Calculated properties

compound, symmetry, system, theory, result
BLiO₃Sr, P2₁/c, "Ga_B defect, site fraction 1/4", PBEsol, substitution energy 3.7 eV
Ag4Cu5, P-1, "(001) surface, 17.5 Å film", PBEsol, surface energy 1.3 J/m²